Computed values

We ran PBE on BAlP2 (P-4m2) and found that its calculated E_gap is 0.72 eV.